DFT results

Zr5Cu2Al (I4/mmm) | PET-OMat-S (machine-learned potential) | elastic constant C44 59.16 GPa | Poisson's ratio (Hill average) 0.328 | longitudinal speed of sound in a polycrystal 4.807 km/s | transverse speed of sound in a polycrystal 2.433 km/s | elastic Debye temperature 303.6 K
BaSrCa2As2O (I4mm) | r2SCAN meta-GGA | shear modulus (Hill average) 37.02 GPa | Young's modulus (Hill average) 89.90 GPa | elastic constant C11 113.8 GPa | elastic constant C12 31.19 GPa | elastic constant C13 25.09 GPa
Hf5C4O (R-3m) | HSE06 hybrid DFT | volume 12 Å³ per atom
RhCo7 (P-6m2), +1.2% biaxial strain in the (11-20) plane | r2SCAN meta-GGA | strain normal to the (11-20) plane -1.155 %
Cs3WO8 (I-42m) | revTPSS | calculated band gap 0.0 eV
Cs4IrS4 (C2/m), -1.5% uniaxial strain along [100] | HLE17 (remark: not the ground state) | largest spin moment on one atom 1.436 μB
Sc3PdNi2 (P4/mmm) | r²SCAN+rVV10 | energy of formation -0.6 eV per atom
V3Zn (Pm-3m), no spin | DFT (PBEsol) | lattice constant a 3.741 Å | density 6.918 g/cm³ | mean distance to the nearest neighbour 2.646 Å